Computed values

At the DFT-PBEsol level, the (001) CaNi4Si6 surface (I-42m, tetragonal) (4.2 Å slab) (remark: doubtful) shows a density of states within about 0.2 eV of the Fermi level of 0.435 states/eV per atom.
According to DFT-r2SCAN, the (010) surface of CaY2Te3 (Immm) (6.1 Å film) has a density of states within about 0.2 eV of the Fermi level of 0.729 states/eV per atom.
At the r2SCAN+D3(BJ)-ATM level, W2ReS3Se3 (Cm) shows a density of states within about 0.2 eV of the Fermi level of 0.484 states/eV per atom.
At the DFT-HSE06 level, the (001) surface of Ag4SnSe5 (I4/m) (5.5 Å film) shows a density of states within about 0.2 eV of the Fermi level of 0.307 states/eV per atom.
At the HSE03 level, Zr2Co2Au (P4/mbm) shows a density of states within about 0.2 eV of the Fermi level of 0.697 states/eV per atom.
At the DFT-r2SCAN level, the (110) surface of Ir2PtNiAl4 (P4mm) (8.3 Å film) (remark: doubtful) shows a density of states within about 0.2 eV of the Fermi level of 0.397 states/eV per atom.
At the DFT-r2SCAN level, a (001) film of Ni5GeAs2 (about 11 Å thick (on the ordered crystal's own axes), with Bi for the outermost As) shows a density of states within about 0.2 eV of the Fermi level of 0.537 states/eV per atom.
At the DFT-PBEsol level, Cr3Pd2 (I4/mmm) shows a density of states within about 0.2 eV of the Fermi level of 0.921 states/eV per atom, a shear modulus (Hill average) of 83.43 GPa, a Young's modulus (Hill average) of 223.8 GPa, an elastic constant C11 of 405.2 GPa, an elastic constant C12 of 116.5 GPa and an elastic constant C13 of 197.9 GPa.
According to DFT-r2SCAN, the (010) Fe5PtPdNi3 surface (Amm2, orthorhombic) (3.6 Å slab) has a density of states within about 0.2 eV of the Fermi level of 0.740 states/eV per atom and a largest spin moment on one atom of 3.238 μB.
At the r2SCAN+rVV10 level, MgLaNiAl (Cmc2_1, orthorhombic) shows a density of states within about 0.2 eV of the Fermi level of 0.368 states/eV per atom.
At the DFT-PBEsol level, the (110) Y5Pd4Ga surface (P4/mmm, tetragonal) (9.8 Å slab) shows a density of states within about 0.2 eV of the Fermi level of 0.624 states/eV per atom.
At the DFT-HSE06 level, the (100) MoSi2-type Au2Al surface (I4/mmm, tetragonal) (11.7 Å slab) shows a density of states within about 0.2 eV of the Fermi level of 0.209 states/eV per atom.
According to DFT-r2SCAN, the (010) VMoAs4 surface (Cm, monoclinic) (9.8 Å slab) has a density of states within about 0.2 eV of the Fermi level of 0.434 states/eV per atom.
At the DFT-r2SCAN level, Y3Ge2 (P4/mbm, tetragonal) shows a density of states within about 0.2 eV of the Fermi level of 0.809 states/eV per atom.
At the DFT-HSE06 level, the (010) PdAg5 surface (Cmmm, orthorhombic) (12.0 Å slab) shows a density of states within about 0.2 eV of the Fermi level of 0.213 states/eV per atom.
At the HISS level, a (10-10) thin film of Y3Sb2Te (approximately 11 Å thick, {211} in cubic notation) shows a density of states within about 0.2 eV of the Fermi level of 0.538 states/eV per atom.